Simulation summary

Q: What does DFT (r2SCAN) give for TlGeAsO6 in P312?
A: The electrons per atom (filled shells, Tl 6s) is 0.8, the band centre from the valence band top (filled shells, Tl 6s) is -5.30 eV, the electrons per atom (filled shells, Tl 6p) is 0.7, the band centre from the valence band top (filled shells, Tl 6p) is -3.28 eV, the electrons per atom (filled shells, Ge 4s) is 0.6 and the band centre from the valence band top (filled shells, Ge 4s) is -7.33 eV.

Q: What does DFT (r2SCAN) give for Rb3B12H12I in R-3m, rhombohedral?
A: The distance to the next valence band is 0.00 eV.

Q: What does DFT (r2SCAN) give for In4ScBa3 in P4/mmm, tetragonal?
A: The mean Bader basin volume (Ba) is 30.1 Å³, the mean Bader basin volume (Sc) is 14.7 Å³ and the mean Bader basin volume (In) is 40.5 Å³.

Task: estimate the r²SCAN shifted to the HSE06 gap result for UBa2O2N2 in I4/mmm, tetragonal.
Answer: refractive index at long wavelengths 2.47, electronic permittivity 6.11, refractive index at 589 nm 2.87, birefringence at long wavelengths 0.336, birefringence at 589 nm 0.754 and onset of direct absorption at 1 per μm 2.18 eV

Q: What does hybrid DFT (HSE06) give for Li4CoO4 in P-1?
A: The calculated least direct gap is 3.07 eV.

Task: estimate the DFT (r2SCAN) result for Ga11Ni6La5 in Cmmm, orthorhombic.
Answer: electrons per atom (filled shells, La 5d) 2.3, band centre from the Fermi level (filled shells, La 5d) -2.84 eV, electrons per atom (filled shells, La 4f) 0.2, band centre from the Fermi level (filled shells, La 4f) -1.76 eV, electrons per atom (filled shells, Ni 3d) 8.8 and band centre from the Fermi level (filled shells, Ni 3d) -2.13 eV

Q: What does DFT (r2SCAN) give for VFe5Al4 in P4/mmm?
A: The nearest neighbours (V–Fe) is 2.39 Å and the nearest neighbours (Fe–Al) is 2.48 Å.

Q: What does r²SCAN+U give for In2CeTlCl6 in R3, rhombohedral?
A: The mean Bader charge (Tl) is 0.77 e, the mean Bader charge (Ce) is 2.09 e, the mean Bader charge (In) is 0.81 e and the mean Bader charge (Cl) is -0.75 e.

Task: estimate the r²SCAN + SOC result for BiAgNa2 in Cmcm, orthorhombic.
Answer: valence spin splitting 0.00 meV, valence spin splitting coefficient α 0.00 eV Å, conduction spin splitting 0.00 meV and conduction spin splitting coefficient α 0.00 eV Å

Q: What does r²SCAN+rVV10 give for NaRb4I5 in R-3m, rhombohedral?
A: The electron density of states mass is 0.33 m_e, the effective density of conduction states at 300 K is 4.8e+18 per cm³, the distance to the next conduction band is 0.47 eV, the hole mass is 7.9 m_e, the hole density of states mass is 7.7 m_e and the effective density of valence states at 300 K is 5.4e+20 per cm³.

Q: What does DFT (r2SCAN) give for Li2ZnC2O6 in R-3, rhombohedral?
A: The electrons per atom (filled shells, Zn 3d) is 10, the band centre from the valence band top (filled shells, Zn 3d) is -4.07 eV, the electrons per atom (filled shells, C 2p) is 1.4, the band centre from the valence band top (filled shells, C 2p) is -6.33 eV, the electrons per atom (filled shells, O 2p) is 4.9 and the band centre from the valence band top (filled shells, O 2p) is -3.44 eV.

Q: What does DFT (r2SCAN) give for InAuGeSe3 in Cmcm, orthorhombic?
A: The mean Bader charge (Au) is -0.06 e, the mean Bader charge (In) is 1.24 e, the mean Bader charge (Ge) is 0.76 e and the mean Bader charge (Se) is -0.65 e.

Task: estimate the DFT (r2SCAN) result for AgPt2Zr in P4/mmm, tetragonal.
Answer: unscreened plasma energy of free electrons 4.77 eV, least unscreened plasma energy over polarisations 3.92 eV, lowest plasmon 10.19 eV, interband onset 0.32 eV, sunlight absorbed by an opaque piece 49 % and daylight through a 10 nm film 16 %

Task: estimate the r²SCAN+rVV10 result for SnY3Se2 in Immm, orthorhombic.
Answer: plasma frequency 3.80 eV, rms Fermi velocity 7.10 ×10⁵ m/s, resistivity times mean free path 24.5 ×10⁻¹⁶ Ω m², lowest plasma frequency 3.62 eV, highest plasma frequency 4.09 eV and resistivity times mean free path along best axis 22.4 ×10⁻¹⁶ Ω m²

Task: estimate the DFT (r2SCAN) result for ZnGd2BaO5 in Pnma, orthorhombic.
Answer: mean Bader charge (Ba) 1.55 e, mean Bader charge (Gd) 2.10 e, mean Bader charge (Zn) 1.23 e and mean Bader charge (O) -1.40 e

Task: estimate the DFT (r2SCAN) result for the 193Ir Mössbauer spectrum of Y3MgIr2 in P4/mmm.
Answer: isomer shift against Ir metal (Ir) 1.59 mm/s

Q: What does DFT (r2SCAN) give for IrTlPbH6 in P3m1?
A: The nearest neighbours (Ir–H) is 1.66 Å, the nearest neighbours (Pb–H) is 2.51 Å and the nearest neighbours (Tl–H) is 2.66 Å.

Q: What does DFT (r2SCAN) give for Sn4Pd2EuNa in Amm2, orthorhombic?
A: The volume is 23.3 Å³ per atom.

Task: estimate the DFT (r2SCAN) result for Lu4Ba3O9 in R32, rhombohedral.
Answer: elastic constant (C11) 210 GPa, elastic constant (C12) 85.3 GPa, elastic constant (C13) 58.3 GPa, elastic constant (C33) 235 GPa, elastic constant (C44) 44.9 GPa and elastic constant (C14) -6.5 GPa

Task: estimate the DFT (r2SCAN) result for GaAu11Ca in C2/m, monoclinic.
Answer: volume 18.9 Å³ per atom

Task: estimate the DFT (r2SCAN) result for Cu3Ni in Pnma, orthorhombic.
Answer: elastic constant (C11) 278 GPa, elastic constant (C12) 110 GPa, elastic constant (C13) 155 GPa, elastic constant (C22) 314 GPa, elastic constant (C23) 109 GPa and elastic constant (C33) 274 GPa

Task: estimate the DFT (r2SCAN) result for Y4Te4O26S4 in P-1, triclinic.
Answer: bulk modulus 25 GPa

Task: estimate the r²SCAN+rVV10 result for TeSe2 in C2, monoclinic.
Answer: hole mass (at 7° from the normal to the ab plane) 0.21 m_e, hole mass (along b) 0.39 m_e and hole mass (at 7° from a) 0.47 m_e

Q: What does DFT (r2SCAN) give for K3(O2)2Cl in Immm?
A: The magnetisation is 0.14 T.